crystal	symmetry	case	theory	remark	result
monoclinic Cu<sub>2</sub>Ni<sub>3</sub>Co<sub>5</sub>	Pm, No. 6	neutral vacancy on the Ni sublattice (VNi) (next to 4 Co, 2 Cu and 6 Ni), periodic cell with 40 atoms	PBEsol	doubtful: it relaxed to a cell whose proportions differ from the given one's by over 8%	density of states within about 0.4 eV of the Fermi level 1.100 states/eV per atom; spin polarisation near the Fermi level -66.16 %; net spin moment of the cell 39.66 μB; largest spin moment on one atom 1.751 μB
trigonal Zn<sub>3</sub>Cu<sub>2</sub>Ni	P-3m1, No. 164	-	r2SCAN+SOC	-	density of states within about 0.4 eV of the Fermi level 0.337 states/eV per atom